First-principles data

Task: estimate the Boltzmann equation in r²SCAN, with Hf's mass set to 28 result for HfW3O8 (space group P3m1) (temperature: 300, mass of: Hf, mass: 28.0).
Answer: relative coherence contribution to the lattice thermal conductivity at 300 K (BTE, r2SCAN, one element's mass changed) 1.09 %, 4-phonon to total scattering rate ratio τ_4ph⁻¹/τ_tot⁻¹ for heat-carrying modes with one element's mass rescaled (phonon BTE, r2SCAN, 300 K) 1.8 %, Λ50 at 300 K (phonon BTE, r2SCAN, mass of one element changed) 122.6 nm, r2SCAN phonon thermal conductivity in the a direction at 300 K from Boltzmann transport theory with one element's mass artificially altered 22.73 W/mK, b-axis lattice thermal conductivity at 300 K (BTE, r2SCAN) with the atomic mass of one element changed 22.73 W/mK and lattice thermal conductivity along the c axis at 300 K (BTE, r2SCAN, one element's mass modified) 14.19 W/mK

Q: What does Boltzmann equation in r²SCAN+rVV10, with Rb's mass set to 132.9 give for Rb2SnTe4 (space group Pnma) (temperature: 300, mass of: Rb, mass: 132.9)?
A: The relative coherence contribution to the lattice thermal conductivity at 300 K (BTE, r2SCAN, one element's mass changed) is 38.27 %, the 4-phonon to total scattering rate ratio τ_4ph⁻¹/τ_tot⁻¹ for heat-carrying modes with one element's mass rescaled (phonon BTE, r2SCAN, 300 K) is 16.9 %, the Λ50 at 300 K (phonon BTE, r2SCAN, mass of one element changed) is 6.6 nm, the r2SCAN phonon thermal conductivity in the a direction at 300 K from Boltzmann transport theory with one element's mass artificially altered is 0.23 W/mK, the b-axis lattice thermal conductivity at 300 K (BTE, r2SCAN) with the atomic mass of one element changed is 0.32 W/mK and the lattice thermal conductivity along the c axis at 300 K (BTE, r2SCAN, one element's mass modified) is 0.28 W/mK.

Task: estimate the Boltzmann equation in r²SCAN, with Si's mass set to 56 result for AlGe2Si2As (space group P3m1) (temperature: 300, mass of: Si, mass: 56.0).
Answer: relative coherence contribution to the lattice thermal conductivity at 300 K (BTE, r2SCAN, one element's mass changed) 0.28 %, 4-phonon to total scattering rate ratio τ_4ph⁻¹/τ_tot⁻¹ for heat-carrying modes with one element's mass rescaled (phonon BTE, r2SCAN, 300 K) 7.3 %, Λ50 at 300 K (phonon BTE, r2SCAN, mass of one element changed) 389.7 nm, r2SCAN phonon thermal conductivity in the a direction at 300 K from Boltzmann transport theory with one element's mass artificially altered 64.02 W/mK, b-axis lattice thermal conductivity at 300 K (BTE, r2SCAN) with the atomic mass of one element changed 64.02 W/mK and lattice thermal conductivity along the c axis at 300 K (BTE, r2SCAN, one element's mass modified) 56.05 W/mK

Task: estimate the Boltzmann equation in r²SCAN, with Cd's mass set to 65.4 result for MgCdZn2Sb4 (space group P21) (temperature: 300, mass of: Cd, mass: 65.4).
Answer: relative coherence contribution to the lattice thermal conductivity at 300 K (BTE, r2SCAN, one element's mass changed) 7.27 %, 4-phonon to total scattering rate ratio τ_4ph⁻¹/τ_tot⁻¹ for heat-carrying modes with one element's mass rescaled (phonon BTE, r2SCAN, 300 K) 8.4 %, Λ50 at 300 K (phonon BTE, r2SCAN, mass of one element changed) 82.9 nm, r2SCAN phonon thermal conductivity in the a direction at 300 K from Boltzmann transport theory with one element's mass artificially altered 1.94 W/mK, b-axis lattice thermal conductivity at 300 K (BTE, r2SCAN) with the atomic mass of one element changed 1.91 W/mK and lattice thermal conductivity along the c axis at 300 K (BTE, r2SCAN, one element's mass modified) 1.72 W/mK